When a sheet of hafnium titanium tin sulfide HfTiSnS6 in R3, #146 (1 layer thick) is calculated with rVV10 (remark: doubtful), the ionization potential is 6.63 eV.
We ran MACE-MPA-0 (machine-learned potential) on the (010) surface plane of Si2GeN4 in P2_1/m, #11 (5.9 Å slab) and found that its surface energy is 2.20 J/m2.
When iodine replacing tellurium in Hg3STe2 in C2, #5 (1 in every 8 substituted) is calculated with GGA-PBEsol, the substitution energy is -0.01 eV.
We ran GGA-PBEsol on chlorine replacing boron in scandium rhodium platinum boride Sc2Rh4Pt2B in I4/mmm, #139 (1 in every 4 substituted) and found that its density of states within about 0.4 eV of the Fermi level is 0.596 states/eV per atom.